Simulation summary

[r2SCAN+U] Mn8WSi15O40 (space group P-1, No. 2) (remark: the magnetic order is undecided): largest atomic moment = 4.19 μB, magnetisation = 0.40 T, lead of parallel spins over the best other order = -4 meV per magnetic atom